DFT results

* zirconium disilicide (space group Cmcm), Co diffusion by exchange with a vacancy, replacing Si, paired with a vacancy on the Si sublattice, axis lengths c < a < b, element-rich limits from the pure elements or spontaneous vacancy formation, ignoring other compounds: r2SCAN (remark: this method missed its lab check; diffusion in real samples may be far faster) Ea for diffusion, equilibrium cv, Zr-rich 1.08 eV, Ea for diffusion, equilibrium cv, Si-rich 1.87 eV